According to r2SCAN+rVV10, Pm-3m NbO(100) covered by Fm-3m Ag(100) has a work of separation of 2.72 J/m², a shortest distance across of 2.58 Å and a contact potential of 0.985 eV.
According to r2SCAN+rVV10, Fm-3m MgO(100) covered by Pm-3m YB6(110), coincidence cell 2 (remark: this method failed a lab check: work of separation) has a work of separation of 1.08 J/m².
According to r2SCAN+rVV10 with HSE06 band edges, a Pm-3m TbMg(110)/R-3c Ga2O3(01-12) stack (remark: this method failed a lab check: a barrier's change between two metals on one substrate; 4f levels left out) has an electron barrier of 0.223 eV and a hole barrier of 4.41 eV.
At the r2SCAN+rVV10 level, I4mm BaSrTi2O6(100) [perovskite (110)] covered by Im-3m Mo(110) shows a shortest distance across of 2.06 Å and an interface dipole of 0.751 eV.